First-principles data

We ran r2SCAN on B substituting for C (site 2 of 2) in Ti4AgC3 (space group P63/mmc) (5.56% B) and found that its density of states within about 0.4 eV of the Fermi energy is 0.442 states/eV per atom. We ran LDA on BaSr2AlO (space group P4/mmm, No. 123) and found that its density of states within about 0.4 eV of the Fermi energy is 0.656 states/eV per atom. When neutral antisite gold on the magnesium sublattice (AuMg) (site 2 of 2) in Mg2Au (space group Pnma, No. 62) (24-atom simulation cell) is calculated with EV93, the density of states within about 0.4 eV of the Fermi energy is 0.323 states/eV per atom. When a substitutional aluminum impurity at the zinc site (AlZn) (site 4 of 5) in Sr2PtZn7 (space group C222, No. 21) (1 out of 21) is calculated with r2SCAN, the density of states within about 0.4 eV of the Fermi energy is 0.428 states/eV per atom. When neutral antisite rhodium on the zirconium sublattice (RhZr) in MgZrRhZn (space group F-43m, No. 216) (32-atom simulation cell) is calculated with PBEsol, the density of states within about 0.4 eV of the Fermi energy is 0.573 states/eV per atom. When a substitutional carbon impurity at the boron site (CB) in LaNi4B (space group P6/mmm, No. 191) (1 out of 6) is calculated with r2SCAN, the density of states within about 0.4 eV of the Fermi energy is 0.564 states/eV per atom. We ran LDA on Nb4WCr3N4 (space group Amm2) and found that its density of states within about 0.4 eV of the Fermi energy is 0.378 states/eV per atom. We ran r2SCAN on a neutral platinum vacancy defect (VPt) in SrLaPt2P2 (space group P-3m1, No. 164) (24-atom simulation cell) and found that its density of states within about 0.4 eV of the Fermi energy is 0.270 states/eV per atom. When a neutral scandium vacancy defect (VSc) (next to 1 S and 5 Se) in Sc4SSe5 (space group C2/m, No. 12) (30-atom simulation cell) is calculated with MS0, the density of states within about 0.4 eV of the Fermi energy is 0.139 states/eV per atom. We ran rev-vdW-DF2 on Ir2Cu3Al5 (space group C2/m) and found that its density of states within about 0.4 eV of the Fermi energy is 0.307 states/eV per atom. We ran r2SCAN on neutral antisite gallium on the scandium sublattice (GaSc) (next to 2 Au and 5 Ga) in Sc4AuGa3 (space group Pmm2, No. 25) (32-atom simulation cell) and found that its density of states within about 0.4 eV of the Fermi energy is 0.692 states/eV per atom. When a substitutional gallium impurity at the germanium site (GaGe) in Pd6Cu2Ge (space group C2/m, No. 12) (1 out of 4) is calculated with SG4, the density of states within about 0.4 eV of the Fermi energy is 0.614 states/eV per atom. We ran r2SCAN on Hf substituting for Nb in NbW2 (space group Fd-3m) (1 in 8) and found that its density of states within about 0.4 eV of the Fermi energy is 0.797 states/eV per atom. When a substitutional aluminum impurity at the nickel site (AlNi) (site 3 of 4) in Fe2CoNi4 (space group R3m, No. 160) (25% Al doping) is calculated with AM05, the density of states within about 0.4 eV of the Fermi energy is 1.079 states/eV per atom, the spin polarization near the Fermi level is -46.06 %, the net spin magnetic moment per cell is 7.921 Bohr magnetons and the largest local spin magnetic moment μ_spin is 2.510 Bohr magnetons. We ran r2SCAN+rVV10 on La2CoIr3 (space group R-3m, No. 166) and found that its density of states within about 0.4 eV of the Fermi energy is 0.877 states/eV per atom. When BaCaCoN2 (space group C2/m) is calculated with AM05, the density of states within about 0.4 eV of the Fermi energy is 0.591 states/eV per atom, the spin polarization near the Fermi level is -36.25 % and the largest local spin magnetic moment μ_spin is 0.741 Bohr magnetons.